Calculated properties

La2CuPd5Ni4 in No. 65 by r2SCAN (remark: doubtful: the cell and its end members may not have kept one structure) → energy of mixing from LaPd3Ni2 and LaCu3Ni2 in the P6/mmm structure -13.12 meV/atom